Simulation summary

When interstitial H in amorphous InGaZnO4 (168-atom sample no. 7, Fermi level at the conduction band minimum, against ½H2) is calculated with HISS (remark: a learned potential made the glass; not checked against measurements; includes a lasting rearrangement of the glass), the formation energy at the most stable site (charge -1, as a hydroxyl beside two trapped electrons) is -0.53 eV.
When the reaction Si-O + CH3OH → Si-OCH3 + H-O of one molecule with one Si-O bond in SiO2 (amorphous) (at a typical Si–O–Si linkage of 158°, breaking bond 1.61 Å, target Si bonded to 4 O, leaving O to 2 Si) is calculated with transition-state theory on r2SCAN+rVV10 (remark: not checked against measurements; a learned potential made the glass; rough, as the saddle's unstable mode wasn't resolved; no tunnelling or back reaction), the log10 of the prefactor in s⁻¹ (including the zero-point term, 900 °C) is 12.1.